First-principles data

r2SCAN+SOC predicts that valence-band holes in SrTiSi<sub>2</sub>O<sub>7</sub> (space group Cmcm) has a Seebeck coefficient at 600 K (doping 1e+18 per cm³) of 718 μV/K, a Seebeck coefficient at 600 K (doping 1e+19 per cm³) of 520 μV/K, a Seebeck coefficient at 600 K (doping 1e+20 per cm³) of 321 μV/K and a Seebeck coefficient at 600 K (doping 1e+21 per cm³) of 125 μV/K.
r2SCAN+SOC gives electrons as charge carriers in BaZnOTe (space group P6<sub>3</sub>mc) a Seebeck coefficient at 300 K (doping 1e+18 per cm³) of -342 μV/K, a Seebeck coefficient at 300 K (doping 1e+19 per cm³) of -176 μV/K, a Seebeck coefficient at 300 K (doping 1e+20 per cm³) of -71 μV/K and a Seebeck coefficient at 300 K (doping 1e+21 per cm³) of -40 μV/K.
HSE06+SOC gives valence-band holes in δ-K<sub>3</sub>AlF<sub>6</sub> (remark: The holes are so heavy that they may hop rather than move in bands, which the calculation assumes) a highest power factor over relaxation time (300 K) of 19 ×10¹⁰ W/(m K² s), a highest power factor over relaxation time (600 K) of 18 ×10¹⁰ W/(m K² s) and a highest power factor over relaxation time (900 K) of 15 ×10¹⁰ W/(m K² s).
HSE06+SOC gives valence-band holes in K<sub>3</sub>(SeO<sub>4</sub>)F (space group I4/mcm) a Seebeck coefficient at 300 K (doping 1e+18 per cm³) of 764 μV/K, a Seebeck coefficient at 300 K (doping 1e+19 per cm³) of 566 μV/K, a Seebeck coefficient at 300 K (doping 1e+20 per cm³) of 368 μV/K and a Seebeck coefficient at 300 K (doping 1e+21 per cm³) of 177 μV/K.
r2SCAN+SOC predicts that electrons as charge carriers in Cu<sub>2</sub>ZnGeTe<sub>3</sub>S (space group Cm) (remark: The undoped crystal's own electrons and holes change the coefficient by 10 μV/K or more up to 10¹⁹ per cm³ at 300 K, up to 10²⁰ at 600 K and up to 10²⁰ at 900 K, and the second set's often at heavier doping and lower temperature too. Those values hang on the overlap, and on giving electrons and holes the same relaxation time. r2SCAN can close a real gap. HSE06 gives these bands a gap of 0.41 eV) has a highest power factor over relaxation time (300 K) of 3.2 ×10¹⁰ W/(m K² s), a highest power factor over relaxation time (600 K) of 11 ×10¹⁰ W/(m K² s) and a highest power factor over relaxation time (900 K) of 21 ×10¹⁰ W/(m K² s).
DFT-r2SCAN predicts that BaAg2GeS4 (space group I222) (remark: signs depend on the cell's orientation) has a piezoelectric strain coefficient (d14) of 4.1 pC/N, a piezoelectric strain coefficient (d25) of -8.4 pC/N and a piezoelectric strain coefficient (d36) of 2.3 pC/N.
DFT-r2SCAN predicts that TaMnRuSn (space group F-43m) has an electronic permittivity of 26.6, an ionic permittivity of 32.6, a refractive index of 5.16, a birefringence of 0.000, a reflectance below the gap of 0.456 and an electronic polarisability of 13.0 Å³ per formula unit.
r2SCAN+rVV10 gives Ba<sub>2</sub>GaAsO (space group P2<sub>1</sub>/m) a rms displacement along one axis at 0 K (Ba) of 0.041 Å, a rms displacement along one axis at 0 K (Ga) of 0.046 Å, a rms displacement along one axis at 0 K (As) of 0.047 Å and a rms displacement along one axis at 0 K (O) of 0.065 Å.
DFT-r2SCAN gives MnP-type CoAs a rms displacement along one axis at 298 K (Co) of 0.071 Å and a rms displacement along one axis at 298 K (As) of 0.065 Å.
DFT-r2SCAN gives CsSi(P<sub>2</sub>O<sub>7</sub>)F (space group P2<sub>1</sub>) (at 600 K) a median speed (heat carriers along the best direction) of 1.9 km/s and a median lifetime (heat carriers along the best direction) of 0.66 ps.
DFT-r2SCAN predicts that Hf3ZrO8 (space group P-1) (at 600 K) has a median free path (heat carriers) of 19 nm, a median speed (heat carriers) of 3.0 km/s and a median lifetime (heat carriers) of 5.4 ps.
HSE06+SOC gives electrons as charge carriers in Ba<sub>2</sub>InO<sub>3</sub>Cl (space group P4/nmm) a highest power factor over relaxation time (300 K) of 2.7 ×10¹⁰ W/(m K² s), a highest power factor over relaxation time (600 K) of 8.3 ×10¹⁰ W/(m K² s) and a highest power factor over relaxation time (900 K) of 16 ×10¹⁰ W/(m K² s).
DFT-r2SCAN predicts that Tl<sub>2</sub>Ti(IO<sub>3</sub>)<sub>6</sub> (space group R-3) (at 300 K) has a cubic forces at classical thermal displacements percent of harmonic of 16, a four phonon percent of heat carrying phonons scattering of 13 and a tunnelling percent of conductivity of 37.
r2SCAN+SOC gives electrons as charge carriers in NdCuW<sub>2</sub>O<sub>8</sub> (space group P-1) a Seebeck coefficient at 600 K (doping 1e+18 per cm³) of -693 μV/K, a Seebeck coefficient at 600 K (doping 1e+19 per cm³) of -495 μV/K, a Seebeck coefficient at 600 K (doping 1e+20 per cm³) of -298 μV/K and a Seebeck coefficient at 600 K (doping 1e+21 per cm³) of -117 μV/K.
HSE06+SOC gives MgCd3Te4 (space group I-42m) a undoped Seebeck coefficient with scattering by density of states (900 K) of -959 μV/K.
r2SCAN+SOC gives electrons in KMgAsO4·6H2O (space group Pmn21) a Seebeck coefficient at 300 K (doping 1e+18 per cm³) of -410 μV/K, a Seebeck coefficient at 300 K (doping 1e+19 per cm³) of -218 μV/K and a Seebeck coefficient at 300 K (doping 1e+20 per cm³) of -71 μV/K.
r2SCAN+rVV10 gives AlGeS (space group R-3m) (at 600 K) a lattice thermal conductivity of 10 W/(m K), an isotopically pure lattice thermal conductivity of 11 W/(m K), a lattice thermal conductivity in 100 nm grains of 6.5 W/(m K), a lattice thermal diffusivity of 5.8 mm²/s, an isochoric heat capacity of 1.81 MJ/(m³ K) and a heat capacity weighted anharmonic linewidth percent of frequency of 1.5.
DFT-r2SCAN predicts that SrNi<sub>5</sub>As<sub>3</sub> (space group Cmcm) has a formation energy of -0.55 eV per atom.
DFT-r2SCAN predicts that spinel MgAl<sub>2</sub>S<sub>4</sub> (at 600 K) has a lattice thermal conductivity of 5.1 W/(m K), an isotopically pure lattice thermal conductivity of 5.2 W/(m K), a lattice thermal conductivity in 100 nm grains of 3.8 W/(m K), a lattice thermal diffusivity of 2.4 mm²/s, an isochoric heat capacity of 2.11 MJ/(m³ K) and a heat capacity weighted anharmonic linewidth percent of frequency of 3.2.
DFT-r2SCAN gives spinel MgGa<sub>2</sub>O<sub>4</sub> (space group Fd-3m) an energy above hull of 20 meV/atom, a cohesive energy of 5.05 eV/atom and a density of 5.22 g/cm³. Experiment gives it a density of 5.33 g/cm³ (inverse spinel).
r2SCAN+rVV10 gives 4H-NbSe<sub>2</sub> a rms displacement at 298 K (Nb, c) of 0.088 Å, a rms displacement at 298 K (Nb, perpendicular to c) of 0.071 Å, a rms displacement at 298 K (Se, c) of 0.083 Å and a rms displacement at 298 K (Se, perpendicular to c) of 0.084 Å.
r2SCAN+SOC gives electrons as charge carriers in ZnSn<sub>2</sub>F<sub>6</sub> (space group P2<sub>1</sub>/c) a Seebeck coefficient at 300 K (doping 1e+18 per cm³) of -584 μV/K, a Seebeck coefficient at 300 K (doping 1e+19 per cm³) of -388 μV/K, a Seebeck coefficient at 300 K (doping 1e+20 per cm³) of -204 μV/K and a Seebeck coefficient at 300 K (doping 1e+21 per cm³) of -66 μV/K.
r2SCAN+SOC predicts that electrons as charge carriers in MgB<sub>12</sub>C<sub>2</sub> (space group C2/c) has a Seebeck coefficient at 600 K (doping 1e+18 per cm³) of -538 μV/K, a Seebeck coefficient at 600 K (doping 1e+19 per cm³) of -346 μV/K, a Seebeck coefficient at 600 K (doping 1e+20 per cm³) of -194 μV/K and a Seebeck coefficient at 600 K (doping 1e+21 per cm³) of -86 μV/K.
DFT-r2SCAN gives Cu<sub>2</sub>InGaS<sub>4</sub> (space group I-42m) a mean longitudinal polar phonon of 35 meV.